Simulation summary

Compound; Symmetry; System; Functional; Remark; Result; lab value
hcp Zn; P63/mmc; -; WC; -; c-axis resistivity–mean free path product 6.847 10⁻¹⁶ Ω m²; -
rock-salt FLi; -; biaxially strained by +2% in the (111) plane, cell otherwise fixed; mBJ; -; calculated Eg^dir 12.34 eV; unstrained FLi (Fm-3m): band gap 14.0 eV (approximate value)
TaWMo; I4mm; -; SevenNet-0 (machine-learned potential); -; cell volume per atom 16.7 Å³ per atom; -
B2NAs; P-4m2; -; GGA-PBE; -; cell volume per atom 9.7 Å³ per atom; -
cubic SZn; -; under uniaxial strain of +1% in the [111] direction; HSE06@PBE; -; calculated VBM–CBM gap 3.35 eV; unstrained SZn (sphalerite, F-43m): band gap 3.6 eV (at Γ)
AlB3N4; P-43m; -; GGA-PBEsol; -; "Poisson's ratio νH in the Hill approximation 0.193; theoretical Vickers hardness (Hv, empirical model) 36.83 GPa; vL (polycrystal) 13.65 km s⁻¹; polycrystalline shear wave velocity 8.419 km s⁻¹; θD from the mean sound velocity 1448 K"; -
B2NP; Amm2; under uniaxial strain of -3% in the [100] direction; r2SCAN+rVV10; doubtful: the gap is so narrow that the bands may be crossed or inverted; calculated VBM–CBM gap 0.12 eV; -
galena (PbS); -; (111) plane strained biaxially by -1.5%; PET-MAD-S 1.6 (machine-learned potential); -; "E(ε) − E(0) 2.678 meV/atom; mean in-plane normal stress in the tension-positive convention -1.079 GPa"; -